DFT results

Within DD-RSH-CAM, Ag on In's site in ZnInGaO4 [R3m] (remark: less sure for a partly filled d or f shell; the host's gap may be too wide) is found to have a transition level above valence band (0/-1) of 2.63 eV, a transition level below conduction band (0/-1) of 1.84 eV, a transition level above valence band (-1/-2) of 3.58 eV and a transition level below conduction band (-1/-2) of 0.88 eV.
Within r2SCAN+rVV10, an adatom of Ti on the Se face on free-standing monolayer MoSSe (Janus 2H) (remark: such values missed their lab check) is found to have a transition level above valence band (+2/+1) of -0.11 eV, a transition level below conduction band (+2/+1) of 1.78 eV and a transition level relative to the vacuum level (+2/+1) of -5.99 eV.
Within HSE06, a-In₂O₃:O_i (peroxide dumbbell when relaxed at charge 0, O–In bonds of 2.15/2.40 Å at one end and 2.20/2.23/2.26 Å at the other) (remark: a learned potential made the glass; not checked against measurements, and a related check on crystals missed; one site in one model) is found to have a transition level above valence band (0/-2) of 1.52 eV.
Te on O's site in monoclinic ZrO2 [P21/c] (on the O site with 3 Zr neighbours at a mean 2.09 Å, net spin 0 μB at charge +8 and 1 μB at charge +7) was studied in DD-r2SCAN (remark: it has rearranged away from the named sites; one charge is never the lowest (negative U); an unsure charge correction), where its transition level above valence band (+8/+7) equals 2.17 eV and its transition level below conduction band (+8/+7) equals 3.84 eV.
An interstitial Au atom (Auᵢ) in alpha-GeTe was studied in r2SCAN+rVV10 with HSE06 band edges + a hydrogenic model with r2SCAN's band mass (remark: a lower state may be missing; spin-orbit coupling matters here, and is left out; less sure for a partly filled d or f shell; this method missed its lab check), where its transition level above valence band (+1/0) equals 0.72 eV and its transition level below conduction band (+1/0) equals 0.00 eV.
A Ru substitutional on Cd (RuCd) in wurtzite CdSe [P6₃mc, hexagonal] was studied in HSE06 (remark: spin-orbit coupling matters here, and is left out; less sure for a partly filled d or f shell; a charge may not be stable), where its transition level above valence band (+2/+1) equals 0.43 eV, its transition level below conduction band (+2/+1) equals 1.15 eV, its transition level above valence band (+1/0) equals 0.65 eV and its transition level below conduction band (+1/0) equals 0.94 eV.
an extra Mg atom in densified amorphous SiO2 (mean over cells' lowest sites) was studied in PBEsol on r2SCAN geometries (remark: not checked against measurements; the glass is a bond-switching model), where its transition level above valence band (+2/0) equals 3.32 eV.
Within DD-PBE0 on r2SCAN geometries, an additional Cu atom in phosphosilicate glass (PSG) containing one P atom for every eight Si atoms (averaged over the lowest-energy site in each cell) (remark: not checked against measurements; the glass is a bond-switching model) is found to have a transition level above valence band (+2/+1) of 3.30 eV and a transition level above valence band (+1/-1) of 6.58 eV.
The F–H complex (F_O–Hᵢ) in cubic Y₂O₃ [Ia-3, cubic] (energetically preferred configuration in each charge state) was studied in r2SCAN (remark: the pair may not be bound; not checked against measurements), where its transition level above valence band (+2/0) equals 2.33 eV, its pressure coefficient of the transition level's height above the valence band (+2/0) equals -3 meV/GPa and its pressure coefficient of the transition level's depth below the conduction band (+2/0) equals 30 meV/GPa.
Within HSE06, Cu on a lattice site (CuC) in cubic diamond (C) (μ_tot(q = -1) = 2 μB, μ_tot(q = -2) = 1 μB) is found to have a transition level above valence band (-1/-2) of 4.00 eV and a transition level below conduction band (-1/-2) of 1.29 eV.
Within HSE06, Rh on Si's site in 4H-SiC [P63mc] (on the 2b site with 4 C neighbours at a mean 1.89 Å) (remark: less sure for a partly filled d or f shell; the host's gap may be too narrow) is found to have a transition level above valence band (+1/0) of 1.58 eV, a transition level below conduction band (+1/0) of 1.56 eV, a transition level above valence band (0/-1) of 2.15 eV, a transition level below conduction band (0/-1) of 0.99 eV, a transition level above valence band (-1/-2) of 2.63 eV and a transition level below conduction band (-1/-2) of 0.51 eV.
Within DD-RSH-CAM, a K substitutional on Al (KAl) in 2H-AlN is found to have a transition level above valence band (-1/-2) of 2.83 eV and a transition level below conduction band (-1/-2) of 3.56 eV.
Within HSE06, an interstitial Ti atom (Tiᵢ) in monoclinic HfO₂ (energetically preferred configuration in each charge state) (remark: the spin is unsure; not checked against measurements) is found to have a transition level above valence band (+3/+2) of 3.21 eV, a pressure coefficient of the transition level's height above the valence band (+3/+2) of -13 meV/GPa and a pressure coefficient of the transition level's depth below the conduction band (+3/+2) of 13 meV/GPa.
Within rev-vdW-DF2, a complex of substitutional O_B and a neighboring H adatom in an isolated h-BN monolayer (remark: the electrons may not be bound; such values missed their lab check) is found to have a transition level above valence band (-1/-2) of 5.36 eV and a transition level relative to the vacuum level (-1/-2) of -0.61 eV.
A W substitutional on Al (WAl) in ordered Sc₀.₁₂₅Al₀.₈₇₅N [Cm, monoclinic] (chemically ordered alloy, 2a site, 4 N neighbors, mean bond length 1.91 Å) was studied in DD-RSH-CAM (remark: spin-orbit coupling matters here, and is left out; less sure for a partly filled d or f shell), where its transition level above valence band (0/-1) equals 5.08 eV, its transition level below conduction band (0/-1) equals 0.94 eV, its transition level above valence band (-1/-2) equals 5.45 eV and its transition level below conduction band (-1/-2) equals 0.56 eV.
Within r2SCAN, Pt on a lattice site (PtGe) in diamond-cubic Ge (μ_tot(q = +1) = 1 μB, μ_tot(q = 0) = 0 μB) (remark: the spin is unsure; this method missed its lab check) is found to have a transition level above valence band (+1/0) of 0.00 eV and a transition level below conduction band (+1/0) of 0.44 eV. Measurements on Ge (Fd-3m) find a defect level below the conduction band of 0.17 eV (for Pt, electron trap, donor assignment questioned, DLTS) and a defect level below the conduction band of 0.17 eV (single crystal, for Pt, electron trap in n-type, reported donor assignment questioned, DLTS).
an extra Ga atom in OSG (SiCOH) with a methyl group on every Si (averaged over the lowest-energy site in each cell) was studied in r2SCAN (remark: not checked against measurements; the glass is a bond-switching model), where its transition level above valence band (+1/0) equals 3.92 eV.
An interstitial Na atom (Naᵢ) in ordered Hf₀.₅Zr₀.₅O₂ [P2₁, monoclinic] (alloy with an ordered atomic arrangement) was studied in r2SCAN with HSE06 band edges + a polaron self-interaction correction (remark: the carriers may be the host's own; a lower state may be missing; the host's gap may be too narrow; the carriers probably lie mostly on the host's atoms), where its transition level above valence band (+1/0) equals 4.89 eV and its transition level below conduction band (+1/0) equals 0.82 eV.
Within HISS, Ru on Al's site in α-Al2O3 [R-3c] (net spin 3 μB at charge +2 and 2 μB at charge +1) (remark: this method missed its lab check) is found to have a transition level above valence band (+2/+1) of 1.67 eV and a transition level below conduction band (+2/+1) of 7.77 eV.
Within HSE06, interstitial Fe in β-Si3N4 [P63/m] (net spin 2 μB at charge -2 and 1 μB at charge -3) (remark: the same atoms are lower as another defect; may be a broken-symmetry spin state) is found to have a transition level above valence band (-2/-3) of 5.66 eV and a transition level below conduction band (-2/-3) of 0.10 eV.
Within rev-vdW-DF2, P_Se in free-standing monolayer 1T-ZrSe₂ (remark: a shallow level, mostly set by the cell's size; depends on the cell's size; one charge is never the lowest in HSE06 (negative U); such values missed their lab check) is found to have a transition level above valence band (0/-1) of 0.16 eV, a transition level below conduction band (0/-1) of 0.30 eV and a transition level relative to the vacuum level (0/-1) of -5.60 eV.
Within r2SCAN+rVV10 with HSE06 band edges, an interstitial Ta atom (Taᵢ) in 1T-HfS₂ (remark: a lower state may be missing; spin-orbit coupling matters here, and is left out; less sure for a partly filled d or f shell; may be too deep; only probably shallow) is found to have a transition level above valence band (+1/0) of 1.84 eV and a transition level below conduction band (+1/0) of 0.02 eV.
Within dielectric-dependent range-separated hybrid r2SCAN, Nb on Mo's site in free-standing monolayer 2H-MoSe2 (remark: such values missed their lab check) is found to have a transition level above valence band (0/-1) of 0.81 eV, a transition level below conduction band (0/-1) of 1.62 eV and a transition level relative to the vacuum level (0/-1) of -5.17 eV.
F_Te in free-standing monolayer 2H-WTe₂ was studied in HSE06 (remark: the defect holds the carrier little better than the perfect sheet does; such values missed their lab check), where its transition level above valence band (-1/-2) equals 1.86 eV, its transition level below conduction band (-1/-2) equals -0.34 eV and its transition level relative to the vacuum level (-1/-2) equals -3.13 eV.